{"compound": "cubic spinel zinc orthosilicate", "method": "r²SCAN", "modulus of rigidity [GPa]": 83, "Young's modulus E [GPa]": 221}
{"compound": "NiAs-type RhBi", "space_group": "P63/mmc", "system": "(10-10) surface", "method": "r²SCAN", "electron work function [eV]": 4.4}
{"compound": "CoGa6O", "space_group": "P2_1/c, #14", "method": "r²SCAN", "formation energy per atom [eV per atom]": -0.5}
{"compound": "MgVN2", "space_group": "P2/c, #13", "method": "r²SCAN", "B0 [GPa]": 194}
{"compound": "CaNb3O6", "space_group": "Immm, #71", "method": "r²SCAN", "crystallographic density Dx [g/cm³]": 5.65, "decomposition energy (negative if stable) [meV atom⁻¹]": 12, "E_coh [eV per atom]": 6.72}
{"compound": "BaSnNbN3", "space_group": "Pna2_1, #33", "method": "PET-MAD, harmonic, on a structure that the potential relaxed and DFT didn't", "frequency of the softest zone-centre optic mode with a machine-learning interatomic potential (negative when imaginary) [1/cm]": 56, "ML-potential frequency of the top Gamma-point phonon excluding the LO shift [1/cm]": 880, "lowest phonon frequency at cell-doubling wavevectors from a machine-learning potential (negative if imaginary) [1/cm]": 31, "most negative phonon frequency (MLIP, 0 if no imaginary modes) [1/cm]": 0, "maximum phonon frequency (machine-learning potential) [1/cm]": 885, "mean phonon frequency ⟨ω⟩ (MLIP) [1/cm]": 308}
{"compound": "VSb2", "space_group": "I4/mcm", "system": "double counting: fixed, bands: pbesol, kelvin: 600", "method": "PBEsol+DMFT at 600 K with a fixed double counting", "magnetic-ion contribution to the states at the poorer edge of the DMFT gap (0 if there is no gap or a wide band sets it) [%]": 0.00}
{"compound": "NbVSe6", "space_group": "Pm, #6", "system": "(10-2) slab", "method": "r²SCAN+rVV10", "surface formation energy [J/m2]": 0.2}